Computed values

zincblende CdS [F-43m] by DFT (PBEsol) -> calculated Eg 1.00 eV; vs experiment: band gap = 2.4 eV (sphalerite)
PbGe2Si2 [R3m] by HISS (remark: doubtful) -> calculated Eg 0.25 eV
CaPdTe [F-43m] by r2SCAN0 -> calculated Eg 1.74 eV
Mg7S2Se3Te2 [R3m] by TASK -> calculated Eg 3.51 eV
Mo3S3Se2Te [P3m1] by HSE06+D3(BJ) -> calculated Eg 0.00 eV
Co2N [Pnnm] by HISS (remark: doubtful: it relaxed to a cell whose proportions differ from the given one's by over 8%) -> calculated Eg 0.00 eV
AsSeBr [P3m1], on the lattice of AsSeCl by HSE06+D3(BJ) -> calculated Eg 1.38 eV
MgCaO2 [R-3m] by DD-RSH-CAM -> calculated Eg 7.77 eV
B3 BeSe by GW (G₀W₀@r2SCAN) -> calculated Eg 3.97 eV; vs experiment: band gap = 4.0 eV
TiWPtAl3 [Amm2] by HSE06 hybrid DFT -> calculated Eg 0.00 eV
In2AlSb3 [Imm2] by TASK -> calculated Eg 1.14 eV
CoSiN2 [P63/mmc], on the lattice of CoCN2 by HSE06 hybrid DFT -> calculated Eg 0.00 eV
Sr2Ga2Si2PN5 [P1], on the lattice of Sr2Al2Si2PN5 by vdW-DF2 -> calculated Eg 2.67 eV
LaAuGa6 [P4/mmm], at 20 GPa by HSE06 hybrid DFT -> calculated Eg 0.00 eV
HfNbO4 [I-4m2], at 16 GPa by HSE03 -> calculated Eg 0.00 eV
YAlO3 [R3c], on the lattice of BiAlO3 by DD-RSH-CAM -> calculated Eg 8.24 eV